DFT results

compound; space group; case; functional; remark; overall reaction energy per atom removed [eV]
α-AlF₃ (11-20); -; reaction Al* + 3 F* + 3 SiH4(g) → Al vacancy + AlH3(g) + 3 SiH3F(g) at a top Al atom (originally bonded to 5 F), cell area 1.39 nm²; RPBE//r2SCAN+rVV10; r2SCAN+rVV10 missed its lab check on which materials etch; 4.11
bulk LaF3; P-3c1; etch reaction LaF3(s) + 2 Hacac(g) → LaF(acac)2(g) + 2 HF(g); ωB97M-V//r2SCAN+rVV10; only r2SCAN+rVV10 has a lab check's verdict; 3.89
(100) surface of β-ZrF₄; -; reaction Zr* + 4 F* + 4 HCl(g) → Zr vacancy + ZrCl4(g) + 4 HF(g) at a top Zr atom (originally bonded to 6 F), cell area 1.54 nm²; ωB97M-V//r2SCAN+rVV10; r2SCAN+rVV10 missed its lab check on which materials etch; 4.37
In₂O₃(111) (bixbyite, Ia-3, fluorinated surface, 3.4 F/nm²); -; reaction In* + 3 F* + 2 Ga(NMe2)3(g) → In vacancy + InF(NMe2)2(g) + 2 GaF(NMe2)2(g) at a top In atom (originally bonded to 3 O and 3 F), cell area 1.78 nm²; HSE06-D3(BJ)//r2SCAN+rVV10; r2SCAN+rVV10 missed its lab check on which materials etch; 5.65
amorphous HfF₄; -; reaction Hf* + 4 F* + 3 Sn(acac)2(g) → Hf vacancy + HfF(acac)3(g) + 3 SnF(acac)(g) at a top Hf atom (originally bonded to 6 F), cell area 1.39 nm²; rev-vdW-DF2//r2SCAN+rVV10; "r2SCAN+rVV10 missed its lab check on which materials etch; one site of one small amorphous model"; 1.45
fluorinated α-Al₂O₃(0001), θ(F) = 15.3 nm⁻²; -; reaction Al* + 3 F* + 2 CH3OH(g) → Al vacancy + AlF(OCH3)2(g) + 2 HF(g) at a top Al atom (originally bonded to 3 O and 3 F), cell area 1.37 nm²; RPBE//r2SCAN+rVV10; r2SCAN+rVV10 missed its lab check on which materials etch; 3.52
bulk YF3; Pnma; etch reaction YF3(s) + 2 pyridine(g) → YF3(py)2(g) (py = pyridine); r2SCAN+rVV10; -; 2.22
amorphous HfO₂ with 6.7 F/nm²; -; reaction Hf* + 4 F* + Sn(acac)2(g) → Hf vacancy + HfF3(acac)(g) + SnF(acac)(g) at a top Hf atom (originally bonded to 5 F and 1 O), cell area 1.19 nm²; r2SCAN+rVV10; "this method missed its lab check on which materials etch; one patch of a glass that a learned potential made; the surface is metastable, as it has a lower form"; 3.79
(10-14) NiCl₂; -; reaction Ni* + 2 Cl* + 2 H(Me2amd)(g) → Ni vacancy + Ni(Me2amd)2(g) + 2 HCl(g) (Me2amd = N,N'-dimethylacetamidinate) at a top Ni atom (originally bonded to 5 Cl), cell area 1.44 nm²; r2SCAN+rVV10; this method missed its lab check on which materials etch; 3.74
bulk ZrF4; C2/c; etch reaction ZrF4(s) + 3 C2H6(g) → ZrF(C2H5)3(g) + 3 HF(g); HSE06-D3(BJ)//r2SCAN+rVV10; only r2SCAN+rVV10 has a lab check's verdict; 9.57
bare (010) face of beta-phase Ga₂O₃; -; reaction Ga* + 3 HCl(g) + 2 pyridine(g) → Ga vacancy holding 3 H + GaCl3(py)2(g) (py = pyridine) at a top Ga atom (originally bonded to 3 O), cell area 1.37 nm²; r2SCAN+rVV10; "not checked against measurements; the surface is metastable, as it has a lower form"; -6.09
bulk InF3; R-3c; etch reaction InF3(s) + 3 HCl(g) → InCl3(g) + 3 HF(g); HSE06-D3(BJ)//r2SCAN+rVV10; only r2SCAN+rVV10 has a lab check's verdict; 1.23
amorphous GaF₃; -; reaction Ga* + 3 F* + 2 CH4(g) → Ga vacancy + GaF(CH3)2(g) + 2 HF(g) at a top Ga atom (originally bonded to 5 F), cell area 1.39 nm²; RPBE//r2SCAN+rVV10; "r2SCAN+rVV10 missed its lab check on which materials etch; one site of one small amorphous model"; 3.20